Computed values

Compound & Method & Remark & Energy barrier for migration of the pair formed by S on a Cu site and a Cu vacancy [eV] \\
\hline
lattice diffusion of S in Cu & r2SCAN+rVV10 & the same calculation in r2SCAN missed its lab check & 0.77 \\